First-principles data

## clean (100)-oriented TiN surface, reaction Mo(CO)6 → Mo(CO)5* + CO* at a full inhibitor layer of butanal (bound by butanal → C4H7O* + ½ H2; 5.6 per nm²), 1.78 nm² supercell
r2SCAN+rVV10 results
remark: not checked against measurements
adsorbed-product state energy with respect to the isolated reactants: 1.46 eV

## Si0.5Ge0.5(100) whose mixed Si-Ge dimers bear OH on Si and H on Ge, on alternating sides of the row, reaction O-H* + MoO2Cl2 → O-MoO2Cl* + HCl, 1.22 nm² supercell
HSE06-D3(BJ)//r2SCAN+rVV10 results
remark: not checked against measurements; one random arrangement of the alloy
adsorbed-product state energy with respect to the isolated reactants: -0.66 eV
energy of the separated products relative to the separated reactants: -0.55 eV
by-product desorption energy: 0.11 eV

## F-terminated amorphous SiO2 (4.1 F nm⁻²), reaction F* + MoOCl4 → Cl* + MoOFCl3, 1.45 nm² supercell
ωB97M-V//r2SCAN+rVV10 results
remark: not checked against measurements; one patch of a glass that a learned potential made; the slab has a lower form
adsorbed-product state energy with respect to the isolated reactants: 0.02 eV
energy of the separated products relative to the separated reactants: 0.39 eV
by-product desorption energy: 0.38 eV

## bare (0001) face of cobalt, reaction MoCl5 → MoCl4* + Cl* at a full inhibitor layer of butanal (bound by butanal → C4H7O* + ½ H2; 6.1 per nm²), less one molecule per cell,, 1.47 nm² supercell
optB88-vdW//r2SCAN+rVV10 results
remark: not checked against measurements; its electronic state is in doubt; the inhibitors move aside, over an unknown barrier; the reference layer relaxed to a lower form
adsorbed-product state energy with respect to the isolated reactants: -1.23 eV

## NH2/NH-terminated amorphous Si3N4 (4.3 NH2/nm², 4.3 NH/nm²), reaction N-H* + Cu(hfac)2 → N-Cu(hfac)* + Hhfac (Cu(hfac)2 = bis(hexafluoroacetylacetonato)copper), 2.33 nm² supercell
rev-vdW-DF2//r2SCAN+rVV10 results
remark: not checked against measurements; its edge-sharing tetrahedra may be unusually reactive; one patch of a glass that a learned potential made; the slab has a lower form
adsorbed-product state energy with respect to the isolated reactants: -0.49 eV
energy of the separated products relative to the separated reactants: 0.19 eV
by-product desorption energy: 0.68 eV

## aminated monoclinic HfO2(001) with 3.8 × 10¹⁴ cm⁻² bridging NH2 and 3.8 × 10¹⁴ cm⁻² bridging OH, reaction MoOCl4 → MoOCl3* + Cl*, 1.06 nm² supercell
optB88-vdW//r2SCAN+rVV10 results
remark: not checked against measurements; the slab has a lower form
adsorbed-product state energy with respect to the isolated reactants: -1.49 eV

## dimerized Ge(100)-(2×1) surface saturated with one H atom per dimer atom, reaction Ge-H* + AsH3 → Ge-AsH2* + H2, 1.28 nm² supercell
ωB97M-V//r2SCAN+rVV10 with a CCSD(T) cluster correction results
remark: not checked against measurements
adsorbed-product state energy with respect to the isolated reactants: -0.57 eV
energy of the separated products relative to the separated reactants: -0.50 eV
by-product desorption energy: 0.08 eV

## (0001)-oriented Ru with a (2×2) superstructure of hcp-bound O (one O per four surface Ru atoms), reaction MoCl5 → MoCl4* + Cl* at a full inhibitor layer of (dimethylamino)trimethylsilane (bound by SiMe3(NMe2) → SiC3H9* + C2H6N*; 1.1 per nm²), less one molecule per cell,, 1.76 nm² supercell
r2SCAN+rVV10 results
remark: not checked against measurements; other bonds change too
adsorbed-product state energy with respect to the isolated reactants: -5.07 eV

## clean CoSi2(111) surface with Si-Co-Si trilayer termination, reaction RuO4 → RuO3* + O* (with further changes of bonds), 1.10 nm² supercell
r2SCAN+rVV10 results
remark: not checked against measurements; other bonds change too
adsorbed-product state energy with respect to the isolated reactants: -8.02 eV

## hydroxylated monoclinic ZrO2(-111), with 4.5 bridging OH per nm², carrying the product of Mo(C6H6)2 → Mo(C6H6)* + C6H6, reaction Mo(C6H6)* + H2 → Mo(H2)* + C6H6 (with the co-reactant's H-H bond parted), 1.33 nm² cell
rev-vdW-DF2//r2SCAN+rVV10 results
remark: not checked against measurements; the precursor's own reaction is doubtful
energy of the separated products relative to the separated reactants: 2.03 eV
ΔE_rxn (separated reactants → separated products, surface annealed): 1.88 eV

## clean TiSi2(001) with the C54 structure, reaction C2H5O* → C2H4O + H* at a full inhibitor layer of ethanol (bound by EtOH → C2H5O* + H*; 5.1 per nm²), 1.57 nm² supercell
RPBE//r2SCAN+rVV10 results
remark: r2SCAN+rVV10 missed its lab check on layers' densities and losses; the slab has a lower form
reaction energy to the adsorbed products: 1.98 eV
reaction energy with products at infinite separation: 1.44 eV
by-product desorption energy: -0.54 eV

## W(110) surface covered by half a monolayer of oxygen on triply coordinated sites in a (2×1) pattern, reaction [C4H9S]* + MoCl5 → Cl* + [C4H9S]MoCl4 at a full inhibitor layer of butanethiol (bound by BuSH → C4H9S* + ½ H2; 5.3 per nm²), 1.70 nm² supercell
r2SCAN+rVV10 results
remark: not checked against measurements
adsorbed-product state energy with respect to the isolated reactants: -1.63 eV
energy of the separated products relative to the separated reactants: 0.01 eV

## bare (111) face of copper, reaction Ru(PhEt)(Et-chd) → Ru(PhEt)* + Et-chd* (Ru(PhEt)(Et-chd) = (1-ethyl-1,4-cyclohexadiene)(ethylbenzene)ruthenium) at a full inhibitor layer of pyridine (bound by pyridine → C5H4N* + ½ H2; 4.7 per nm²), less one molecule per cell,, 1.48 nm² supercell
rev-vdW-DF2//r2SCAN+rVV10 results
remark: not checked against measurements; the inhibitors move aside, over an unknown barrier
adsorbed-product state energy with respect to the isolated reactants: 0.33 eV

## OH-covered wurtzite CoO(0001) (5.7 bridging OH/nm²) as a model for the native oxide on Co, reaction C4H12NOSi* + H* → C4H13NOSi at a full inhibitor layer of bis(dimethylamino)dimethylsilane (bound by SiMe2(NMe2)2 + H* → SiC4H12N* + C2H7N; 2.8 per nm²), 1.40 nm² supercell
optB88-vdW//r2SCAN+rVV10 results
remark: r2SCAN+rVV10 missed its lab check on layers' densities and losses; this method nearly closes the oxide's gap
reaction energy to the adsorbed products: 1.16 eV
reaction energy with products at infinite separation: 2.20 eV
by-product desorption energy: 1.03 eV

## bare tetragonal W2N(001), β-Mo2N-type, reaction Ru(EtCp)2 → C14H17Ru* + H* (by C-H scission, on the surface's metal atoms; Ru(EtCp)2 = bis(ethylcyclopentadienyl)ruthenium) at a full inhibitor layer of (dimethylamino)trimethylsilane (bound by SiMe3(NMe2) → SiC5H14N* + ½ H2; 2.0 per nm²), 1.46 nm² supercell
optB88-vdW//r2SCAN+rVV10 results
remark: not checked against measurements; its electronic state is in doubt; the slab has a lower form
adsorbed-product state energy with respect to the isolated reactants: 0.21 eV

## hydroxylated (0001) face of hexagonal La2O3 at an areal OH density of 10.0 nm⁻², reaction Ru(tmm)(CO)3 → RuC7H6O3* (in which the surface's O-H bond parts; Ru(tmm)(CO)3 = tricarbonyl(trimethylenemethane)ruthenium) at a full inhibitor layer of aniline (bound by aniline + OH* → C6H6N* + H2O; 3.3 per nm²), less one molecule per cell,, 1.20 nm² supercell
r2SCAN+rVV10 results
remark: not checked against measurements; other bonds change too; the slab has a lower form; the surface has many forms, and lower ones may exist
adsorbed-product state energy with respect to the isolated reactants: -0.67 eV

## amorphous MoO3, OH coverage 4.1 nm⁻² (native MoOx model), reaction Ru(EtCp)(dmpd) → RuC14H20* (in which its Ru-C bond parts; Ru(EtCp)(dmpd) = (2,4-dimethylpentadienyl)(ethylcyclopentadienyl)ruthenium), 1.46 nm² supercell
HSE06-D3(BJ)//r2SCAN+rVV10 results
remark: not checked against measurements; one patch of a glass that a learned potential made; the path was followed in a higher electronic state
adsorbed-product state energy with respect to the isolated reactants: -1.86 eV

## disordered RuO2 on Ru(0001) with an OH density of 3.8 nm⁻² (ruthenium native-oxide model), reaction O-H* + Mo(NtBu)2(NMe2)2 → O-Mo(NtBu)(NHtBu)(NMe2)2* (Mo(NtBu)2(NMe2)2 = bis(tert-butylimido)bis(dimethylamido)molybdenum), 1.57 nm² supercell
RPBE//r2SCAN+rVV10 results
remark: not checked against measurements; its electronic state is in doubt; one patch of a glass that a learned potential made
adsorbed-product state energy with respect to the isolated reactants: 0.63 eV

## amorphous WO3 with 4.1 OH per nm² (a model of tungsten's native oxide), reaction C4H10O3P* + H* → C4H10 + HO3P* at a full inhibitor layer of butylphosphonic acid (bound by BuPO3H2 + OH* → PC4H10O3* + H2O; 1.4 per nm²), 1.46 nm² cell
HSE06-D3(BJ)//r2SCAN+rVV10 results
remark: r2SCAN+rVV10 missed its lab check on layers' densities and losses; one patch of a glass that a learned potential made; other bonds change too
reaction energy to the adsorbed products: 0.73 eV
reaction energy with products at infinite separation: 1.18 eV
by-product desorption energy: 0.45 eV

## amorphous Al2O3 film surface with an areal OH density of 7.2/nm², reaction MoCl5 → MoCl4* + Cl* at a full inhibitor layer of pinacolborane (bound by HBpin + H* → BC6H12O2* + H2; 2.7 per nm²), less one molecule per cell,, 1.11 nm² supercell
HSE06-D3(BJ)//r2SCAN+rVV10 results
remark: not checked against measurements; one patch of a glass that a learned potential made; the slab has a lower form
adsorbed-product state energy with respect to the isolated reactants: -0.81 eV

## silicon (100)-(2×1) surface in which every dimer carries one NH2 group and one hydrogen atom (NH2 always on the same side of the row), reaction N-H* + MoO2Cl2 → N-MoOCl2(OH)*, 1.18 nm² supercell
rev-vdW-DF2//r2SCAN+rVV10 results
remark: not checked against measurements; other bonds change too
adsorbed-product state energy with respect to the isolated reactants: -1.33 eV

## bare WC(0001), W-terminated, reaction HfCp(NMe2)3 → Hf(NMe2)3* + C5H5* (HfCp(NMe2)3 = (cyclopentadienyl)tris(dimethylamido)hafnium), 0.88 nm² supercell
r2SCAN+rVV10 results
remark: not checked against measurements
reaction energy before product desorption, relative to the separated reactants, with the surface annealed: -3.27 eV

## bare cubic-phase TaN(100) with a distortion, reaction Hf(NMe2)4 → Hf(NMe2)3* + NMe2* (Hf(NMe2)4 = tetrakis(dimethylamido)hafnium) at a full inhibitor layer of 3-hexyne (bound by hexyne → C6H9* + ½ H2; 3.2 per nm²), less one molecule per cell,, 1.54 nm² supercell
optB88-vdW//r2SCAN+rVV10 results
remark: not checked against measurements; its electronic state is in doubt; the ideal slab's distortion is peculiar to this cell
adsorbed-product state energy with respect to the isolated reactants: -0.21 eV

## bare (111) face of platinum, reaction [C5H4N]* + MoO2Cl2 → Cl* + [C5H4N]MoO2Cl* at a full inhibitor layer of pyridine (bound by pyridine → C5H4N* + ½ H2; 4.2 per nm²), 1.67 nm² supercell
r2SCAN+rVV10 results
remark: not checked against measurements
adsorbed-product state energy with respect to the isolated reactants: 0.33 eV